Relaxed structures from a DFT study of CO adsorbed on Al/Cu-terminated η2-CuAl(001) (axes b < c < a)

They can include metastable forms and reference structures, such as a clean host or a free molecule. Learned potentials proposed many of the starting structures, and made any amorphous part.

A slab (Al60CCu55O), relaxed in rev-vdW-DF2 with the first 80 atoms held:
117
Lattice="11.861 0 0 -5.7262 10.3872 0 0 0 27.5" pbc="T T F"
Al 3.222 1.439 6
Cu 5.719 1.651 6.026
Al -0.295 3.516 6
Cu 2.202 3.728 6.026
Al 8.048 5.594 6
Cu -1.315 5.806 6.026
Al 4.531 7.671 6
Cu 7.028 7.883 6.026
Al 1.013 9.749 6
Cu 3.511 9.961 6.026
Al 8.217 1.863 6.053
Al 4.699 3.94 6.053
Al 1.182 6.018 6.053
Al -2.335 8.095 6.053
Al 6.008 10.173 6.053
Cu 1.074 1.818 7.314
Cu 9.417 3.895 7.314
Cu 5.9 5.973 7.314
Cu 2.382 8.05 7.314
Cu -1.135 10.128 7.314
Cu 10.333 1.429 7.399
Cu 6.815 3.507 7.399
Cu 3.298 5.584 7.399
Cu -0.219 7.662 7.399
Cu -3.737 9.739 7.399
Al 5.745 1.694 8.638
Al 2.228 3.772 8.638
Al -1.29 5.849 8.638
Al 7.054 7.926 8.638
Al 3.536 10.004 8.638
Al 2.954 0.985 8.86
Al -0.563 3.063 8.86
Al 7.78 5.14 8.86
Al 4.263 7.217 8.86
Al 0.745 9.295 8.86
Al 0.163 0.276 9.083
Al 8.507 2.353 9.083
Al 4.989 4.431 9.083
Al 1.472 6.508 9.083
Al -2.046 8.586 9.083
Cu 7.436 0.541 10.321
Cu 3.919 2.618 10.321
Cu 0.401 4.696 10.321
Cu -3.116 6.773 10.321
Cu 5.227 8.851 10.321
Cu 4.834 0.152 10.406
Cu 1.317 2.229 10.406
Cu -2.201 4.307 10.406
Cu 6.143 6.384 10.406
Cu 2.625 8.462 10.406
Al 9.552 0.107 11.668
Cu 0.189 0.319 11.694
Al 2.686 0.531 11.72
Al 6.035 2.185 11.668
Cu 8.532 2.397 11.694
Al -0.832 2.608 11.72
Al 2.517 4.262 11.668
Cu 5.015 4.474 11.694
Al 7.512 4.686 11.72
Al -1 6.34 11.668
Cu 1.497 6.551 11.694
Al 3.995 6.763 11.72
Al -4.518 8.417 11.668
Cu -2.02 8.629 11.694
Al 0.477 8.841 11.72
Cu 7.404 0.486 12.982
Cu 3.886 2.564 12.982
Cu 0.369 4.641 12.982
Cu -3.148 6.718 12.982
Cu 5.195 8.796 12.982
Cu 4.802 0.097 13.067
Cu 1.284 2.175 13.067
Cu -2.233 4.252 13.067
Cu 6.111 6.33 13.067
Cu 2.593 8.407 13.067
Al 0.214 0.362 14.305
Al 8.557 2.44 14.305
Al 5.04 4.517 14.305
Al 1.523 6.595 14.305
Al -1.995 8.672 14.305
Al 5.794 1.753 14.525
Al 2.278 3.848 14.514
Al -1.247 5.93 14.514
Al 7.082 7.997 14.525
Al 3.577 10.073 14.534
Al 2.983 1.046 14.758
Al 7.819 5.195 14.758
Al 4.291 7.272 14.762
Al 0.78 9.346 14.762
Al -0.513 3.149 14.855
Cu 10.261 1.307 16.074
Cu 6.724 3.376 16.056
Cu 3.213 5.448 16.079
Cu -0.297 7.521 16.079
Cu -3.807 9.596 16.056
Cu 7.7 0.98 16.191
Cu 4.194 3.05 16.154
Cu 0.648 5.114 16.206
Cu -2.872 7.223 16.154
Cu 5.484 9.294 16.191
Al 0.613 0.983 17.086
Al 8.908 3.089 17.086
Al 5.415 5.153 17.126
Al 1.891 7.219 17.146
Al -1.619 9.307 17.126
Cu 3.053 1.146 17.267
Al 5.522 1.309 17.308
Al 2.047 3.389 17.278
Cu 7.873 5.304 17.267
Al -1.538 5.506 17.278
Cu 4.355 7.377 17.27
Al 6.824 7.545 17.308
Cu 0.841 9.452 17.27
Al 3.31 9.621 17.319
Cu -0.478 3.208 17.508
C -0.543 3.098 19.363
O -0.578 3.04 20.512

A slab (Al60CCu55O), relaxed in rev-vdW-DF2 with the first 80 atoms held:
117
Lattice="11.861 0 0 -5.7262 10.3872 0 0 0 27.5" pbc="T T F"
Al 3.222 1.439 6
Cu 5.719 1.651 6.026
Al -0.295 3.516 6
Cu 2.202 3.728 6.026
Al 8.048 5.594 6
Cu -1.315 5.806 6.026
Al 4.531 7.671 6
Cu 7.028 7.883 6.026
Al 1.013 9.749 6
Cu 3.511 9.961 6.026
Al 8.217 1.863 6.053
Al 4.699 3.94 6.053
Al 1.182 6.018 6.053
Al -2.335 8.095 6.053
Al 6.008 10.173 6.053
Cu 1.074 1.818 7.314
Cu 9.417 3.895 7.314
Cu 5.9 5.973 7.314
Cu 2.382 8.05 7.314
Cu -1.135 10.128 7.314
Cu 10.333 1.429 7.399
Cu 6.815 3.507 7.399
Cu 3.298 5.584 7.399
Cu -0.219 7.662 7.399
Cu -3.737 9.739 7.399
Al 5.745 1.694 8.638
Al 2.228 3.772 8.638
Al -1.29 5.849 8.638
Al 7.054 7.926 8.638
Al 3.536 10.004 8.638
Al 2.954 0.985 8.86
Al -0.563 3.063 8.86
Al 7.78 5.14 8.86
Al 4.263 7.217 8.86
Al 0.745 9.295 8.86
Al 0.163 0.276 9.083
Al 8.507 2.353 9.083
Al 4.989 4.431 9.083
Al 1.472 6.508 9.083
Al -2.046 8.586 9.083
Cu 7.436 0.541 10.321
Cu 3.919 2.618 10.321
Cu 0.401 4.696 10.321
Cu -3.116 6.773 10.321
Cu 5.227 8.851 10.321
Cu 4.834 0.152 10.406
Cu 1.317 2.229 10.406
Cu -2.201 4.307 10.406
Cu 6.143 6.384 10.406
Cu 2.625 8.462 10.406
Al 9.552 0.107 11.668
Cu 0.189 0.319 11.694
Al 2.686 0.531 11.72
Al 6.035 2.185 11.668
Cu 8.532 2.397 11.694
Al -0.832 2.608 11.72
Al 2.517 4.262 11.668
Cu 5.015 4.474 11.694
Al 7.512 4.686 11.72
Al -1 6.34 11.668
Cu 1.497 6.551 11.694
Al 3.995 6.763 11.72
Al -4.518 8.417 11.668
Cu -2.02 8.629 11.694
Al 0.477 8.841 11.72
Cu 7.404 0.486 12.982
Cu 3.886 2.564 12.982
Cu 0.369 4.641 12.982
Cu -3.148 6.718 12.982
Cu 5.195 8.796 12.982
Cu 4.802 0.097 13.067
Cu 1.284 2.175 13.067
Cu -2.233 4.252 13.067
Cu 6.111 6.33 13.067
Cu 2.593 8.407 13.067
Al 0.214 0.362 14.305
Al 8.557 2.44 14.305
Al 5.04 4.517 14.305
Al 1.523 6.595 14.305
Al -1.995 8.672 14.305
Al 5.786 1.765 14.525
Al 2.272 3.835 14.533
Al -1.255 5.918 14.533
Al 7.096 7.996 14.525
Al 3.57 10.062 14.541
Al 4.301 7.263 14.749
Al 0.767 9.35 14.749
Al 2.988 1.034 14.758
Al -0.531 3.117 14.763
Al 7.806 5.194 14.758
Cu 10.252 1.293 16.072
Cu 6.735 3.368 16.072
Cu 0.654 5.124 16.145
Cu 3.201 5.46 16.076
Cu -0.281 7.517 16.076
Cu -3.82 9.602 16.072
Cu 7.701 0.974 16.179
Cu 4.179 3.059 16.183
Cu -2.856 7.214 16.183
Cu 5.479 9.292 16.179
Al 0.589 1 17.122
Al 8.935 3.076 17.122
Al 5.404 5.147 17.124
Al -1.619 9.294 17.124
Cu 3.049 1.141 17.263
Al 5.522 1.302 17.302
Cu -0.469 3.223 17.273
Al 2.005 3.396 17.313
Cu 7.871 5.299 17.263
Al -1.511 5.473 17.313
Al 1.852 7.152 17.314
Cu 4.352 7.369 17.253
Al 6.818 7.542 17.302
Cu 0.835 9.446 17.253
Al 3.283 9.575 17.304
C 1.539 6.623 19.231
O 1.416 6.415 20.354

A slab (Al60CCu55O), relaxed in rev-vdW-DF2 with the first 80 atoms held:
117
Lattice="11.861 0 0 -5.7262 10.3872 0 0 0 27.5" pbc="T T F"
Al 3.222 1.439 6
Cu 5.719 1.651 6.026
Al -0.295 3.516 6
Cu 2.202 3.728 6.026
Al 8.048 5.594 6
Cu -1.315 5.806 6.026
Al 4.531 7.671 6
Cu 7.028 7.883 6.026
Al 1.013 9.749 6
Cu 3.511 9.961 6.026
Al 8.217 1.863 6.053
Al 4.699 3.94 6.053
Al 1.182 6.018 6.053
Al -2.335 8.095 6.053
Al 6.008 10.173 6.053
Cu 1.074 1.818 7.314
Cu 9.417 3.895 7.314
Cu 5.9 5.973 7.314
Cu 2.382 8.05 7.314
Cu -1.135 10.128 7.314
Cu 10.333 1.429 7.399
Cu 6.815 3.507 7.399
Cu 3.298 5.584 7.399
Cu -0.219 7.662 7.399
Cu -3.737 9.739 7.399
Al 5.745 1.694 8.638
Al 2.228 3.772 8.638
Al -1.29 5.849 8.638
Al 7.054 7.926 8.638
Al 3.536 10.004 8.638
Al 2.954 0.985 8.86
Al -0.563 3.063 8.86
Al 7.78 5.14 8.86
Al 4.263 7.217 8.86
Al 0.745 9.295 8.86
Al 0.163 0.276 9.083
Al 8.507 2.353 9.083
Al 4.989 4.431 9.083
Al 1.472 6.508 9.083
Al -2.046 8.586 9.083
Cu 7.436 0.541 10.321
Cu 3.919 2.618 10.321
Cu 0.401 4.696 10.321
Cu -3.116 6.773 10.321
Cu 5.227 8.851 10.321
Cu 4.834 0.152 10.406
Cu 1.317 2.229 10.406
Cu -2.201 4.307 10.406
Cu 6.143 6.384 10.406
Cu 2.625 8.462 10.406
Al 9.552 0.107 11.668
Cu 0.189 0.319 11.694
Al 2.686 0.531 11.72
Al 6.035 2.185 11.668
Cu 8.532 2.397 11.694
Al -0.832 2.608 11.72
Al 2.517 4.262 11.668
Cu 5.015 4.474 11.694
Al 7.512 4.686 11.72
Al -1 6.34 11.668
Cu 1.497 6.551 11.694
Al 3.995 6.763 11.72
Al -4.518 8.417 11.668
Cu -2.02 8.629 11.694
Al 0.477 8.841 11.72
Cu 7.404 0.486 12.982
Cu 3.886 2.564 12.982
Cu 0.369 4.641 12.982
Cu -3.148 6.718 12.982
Cu 5.195 8.796 12.982
Cu 4.802 0.097 13.067
Cu 1.284 2.175 13.067
Cu -2.233 4.252 13.067
Cu 6.111 6.33 13.067
Cu 2.593 8.407 13.067
Al 0.214 0.362 14.305
Al 8.557 2.44 14.305
Al 5.04 4.517 14.305
Al 1.523 6.595 14.305
Al -1.995 8.672 14.305
Al 5.789 1.758 14.532
Al 2.262 3.841 14.532
Al -1.248 5.919 14.525
Al 7.088 7.984 14.541
Al 3.577 10.074 14.525
Al 7.818 5.186 14.749
Al 4.284 7.273 14.749
Al 2.986 1.039 14.763
Al -0.537 3.116 14.758
Al 0.78 9.343 14.758
Cu 10.253 1.29 16.072
Cu 4.171 3.045 16.143
Cu 6.718 3.382 16.076
Cu 3.236 5.439 16.076
Cu -0.303 7.524 16.072
Cu -3.817 9.602 16.071
Cu 7.696 0.981 16.183
Cu 0.661 5.136 16.183
Cu -2.865 7.214 16.18
Cu 5.492 9.283 16.179
Al 0.592 0.998 17.122
Al 8.921 3.069 17.124
Al 1.898 7.217 17.124
Al -1.62 9.31 17.122
Cu 3.049 1.145 17.273
Al 5.522 1.319 17.312
Cu -0.473 3.221 17.263
Al 2.006 3.395 17.312
Al 5.368 5.073 17.315
Cu 7.868 5.291 17.253
Al -1.526 5.464 17.302
Cu 4.352 7.367 17.253
Al 6.8 7.498 17.304
Cu 0.84 9.451 17.263
Al 3.313 9.611 17.302
C 5.041 4.517 19.222
O 4.907 4.29 20.341

A slab (Al60CCu55O), relaxed in rev-vdW-DF2 with the first 80 atoms held:
117
Lattice="11.861 0 0 -5.7262 10.3872 0 0 0 27.5" pbc="T T F"
Al 3.222 1.439 6
Cu 5.719 1.651 6.026
Al -0.295 3.516 6
Cu 2.202 3.728 6.026
Al 8.048 5.594 6
Cu -1.315 5.806 6.026
Al 4.531 7.671 6
Cu 7.028 7.883 6.026
Al 1.013 9.749 6
Cu 3.511 9.961 6.026
Al 8.217 1.863 6.053
Al 4.699 3.94 6.053
Al 1.182 6.018 6.053
Al -2.335 8.095 6.053
Al 6.008 10.173 6.053
Cu 1.074 1.818 7.314
Cu 9.417 3.895 7.314
Cu 5.9 5.973 7.314
Cu 2.382 8.05 7.314
Cu -1.135 10.128 7.314
Cu 10.333 1.429 7.399
Cu 6.815 3.507 7.399
Cu 3.298 5.584 7.399
Cu -0.219 7.662 7.399
Cu -3.737 9.739 7.399
Al 5.745 1.694 8.638
Al 2.228 3.772 8.638
Al -1.29 5.849 8.638
Al 7.054 7.926 8.638
Al 3.536 10.004 8.638
Al 2.954 0.985 8.86
Al -0.563 3.063 8.86
Al 7.78 5.14 8.86
Al 4.263 7.217 8.86
Al 0.745 9.295 8.86
Al 0.163 0.276 9.083
Al 8.507 2.353 9.083
Al 4.989 4.431 9.083
Al 1.472 6.508 9.083
Al -2.046 8.586 9.083
Cu 7.436 0.541 10.321
Cu 3.919 2.618 10.321
Cu 0.401 4.696 10.321
Cu -3.116 6.773 10.321
Cu 5.227 8.851 10.321
Cu 4.834 0.152 10.406
Cu 1.317 2.229 10.406
Cu -2.201 4.307 10.406
Cu 6.143 6.384 10.406
Cu 2.625 8.462 10.406
Al 9.552 0.107 11.668
Cu 0.189 0.319 11.694
Al 2.686 0.531 11.72
Al 6.035 2.185 11.668
Cu 8.532 2.397 11.694
Al -0.832 2.608 11.72
Al 2.517 4.262 11.668
Cu 5.015 4.474 11.694
Al 7.512 4.686 11.72
Al -1 6.34 11.668
Cu 1.497 6.551 11.694
Al 3.995 6.763 11.72
Al -4.518 8.417 11.668
Cu -2.02 8.629 11.694
Al 0.477 8.841 11.72
Cu 7.404 0.486 12.982
Cu 3.886 2.564 12.982
Cu 0.369 4.641 12.982
Cu -3.148 6.718 12.982
Cu 5.195 8.796 12.982
Cu 4.802 0.097 13.067
Cu 1.284 2.175 13.067
Cu -2.233 4.252 13.067
Cu 6.111 6.33 13.067
Cu 2.593 8.407 13.067
Al 0.214 0.362 14.305
Al 8.557 2.44 14.305
Al 5.04 4.517 14.305
Al 1.523 6.595 14.305
Al -1.995 8.672 14.305
Al 5.781 1.756 14.535
Al 2.269 3.84 14.53
Al -1.249 5.916 14.536
Al 7.093 7.994 14.536
Al 3.577 10.073 14.53
Al 2.956 1.041 14.743
Al 0.793 9.324 14.742
Al -0.536 3.117 14.757
Al 7.812 5.195 14.762
Al 4.297 7.268 14.757
Cu 10.255 1.293 16.071
Cu 6.733 3.368 16.066
Cu 3.216 5.45 16.071
Cu -0.305 7.53 16.075
Cu -3.81 9.601 16.075
Cu 7.686 0.982 16.17
Cu 4.185 3.05 16.171
Cu 0.664 5.136 16.184
Cu -2.855 7.215 16.187
Cu 5.486 9.293 16.184
Al 0.594 0.995 17.125
Al 8.93 3.065 17.129
Al 5.408 5.145 17.129
Al 1.894 7.232 17.125
Cu 3.05 1.145 17.248
Al -1.613 9.318 17.16
Cu 0.84 9.455 17.248
Cu -0.465 3.219 17.262
Al 2.016 3.387 17.315
Cu 7.872 5.296 17.269
Al -1.519 5.46 17.308
Cu 4.353 7.379 17.262
Al 6.824 7.538 17.308
Al 3.301 9.633 17.315
Al 5.538 1.343 17.399
C 5.915 1.963 19.266
O 6.085 2.235 20.371

A slab (Al60CCu55O), relaxed in rev-vdW-DF2 with the first 80 atoms held:
117
Lattice="11.861 0 0 -5.7262 10.3872 0 0 0 27.5" pbc="T T F"
Al 3.222 1.439 6
Cu 5.719 1.651 6.026
Al -0.295 3.516 6
Cu 2.202 3.728 6.026
Al 8.048 5.594 6
Cu -1.315 5.806 6.026
Al 4.531 7.671 6
Cu 7.028 7.883 6.026
Al 1.013 9.749 6
Cu 3.511 9.961 6.026
Al 8.217 1.863 6.053
Al 4.699 3.94 6.053
Al 1.182 6.018 6.053
Al -2.335 8.095 6.053
Al 6.008 10.173 6.053
Cu 1.074 1.818 7.314
Cu 9.417 3.895 7.314
Cu 5.9 5.973 7.314
Cu 2.382 8.05 7.314
Cu -1.135 10.128 7.314
Cu 10.333 1.429 7.399
Cu 6.815 3.507 7.399
Cu 3.298 5.584 7.399
Cu -0.219 7.662 7.399
Cu -3.737 9.739 7.399
Al 5.745 1.694 8.638
Al 2.228 3.772 8.638
Al -1.29 5.849 8.638
Al 7.054 7.926 8.638
Al 3.536 10.004 8.638
Al 2.954 0.985 8.86
Al -0.563 3.063 8.86
Al 7.78 5.14 8.86
Al 4.263 7.217 8.86
Al 0.745 9.295 8.86
Al 0.163 0.276 9.083
Al 8.507 2.353 9.083
Al 4.989 4.431 9.083
Al 1.472 6.508 9.083
Al -2.046 8.586 9.083
Cu 7.436 0.541 10.321
Cu 3.919 2.618 10.321
Cu 0.401 4.696 10.321
Cu -3.116 6.773 10.321
Cu 5.227 8.851 10.321
Cu 4.834 0.152 10.406
Cu 1.317 2.229 10.406
Cu -2.201 4.307 10.406
Cu 6.143 6.384 10.406
Cu 2.625 8.462 10.406
Al 9.552 0.107 11.668
Cu 0.189 0.319 11.694
Al 2.686 0.531 11.72
Al 6.035 2.185 11.668
Cu 8.532 2.397 11.694
Al -0.832 2.608 11.72
Al 2.517 4.262 11.668
Cu 5.015 4.474 11.694
Al 7.512 4.686 11.72
Al -1 6.34 11.668
Cu 1.497 6.551 11.694
Al 3.995 6.763 11.72
Al -4.518 8.417 11.668
Cu -2.02 8.629 11.694
Al 0.477 8.841 11.72
Cu 7.404 0.486 12.982
Cu 3.886 2.564 12.982
Cu 0.369 4.641 12.982
Cu -3.148 6.718 12.982
Cu 5.195 8.796 12.982
Cu 4.802 0.097 13.067
Cu 1.284 2.175 13.067
Cu -2.233 4.252 13.067
Cu 6.111 6.33 13.067
Cu 2.593 8.407 13.067
Al 0.214 0.362 14.305
Al 8.557 2.44 14.305
Al 5.04 4.517 14.305
Al 1.523 6.595 14.305
Al -1.995 8.672 14.305
Al 5.781 1.755 14.536
Al 2.269 3.84 14.53
Al -1.249 5.916 14.536
Al 7.093 7.995 14.536
Al 3.577 10.073 14.53
Al 2.957 1.041 14.743
Al 0.793 9.324 14.742
Al -0.536 3.117 14.756
Al 7.813 5.195 14.762
Al 4.297 7.268 14.757
Cu 10.255 1.293 16.071
Cu 6.734 3.368 16.064
Cu 3.216 5.45 16.071
Cu -0.305 7.531 16.075
Cu -3.809 9.601 16.076
Cu 7.686 0.982 16.169
Cu 4.186 3.05 16.171
Cu 0.664 5.136 16.184
Cu -2.855 7.216 16.187
Cu 5.487 9.293 16.185
Al 0.594 0.996 17.125
Al 8.93 3.066 17.127
Al 5.409 5.146 17.128
Al 1.894 7.233 17.125
Cu 3.051 1.145 17.249
Al -1.613 9.318 17.16
Cu 0.84 9.456 17.248
Cu -0.465 3.22 17.262
Al 2.017 3.387 17.315
Cu 7.873 5.297 17.269
Al -1.518 5.461 17.308
Cu 4.353 7.379 17.262
Al 6.824 7.539 17.308
Al 3.302 9.634 17.315
Al 5.538 1.344 17.401
C 5.951 1.988 19.253
O 6.146 2.277 20.349
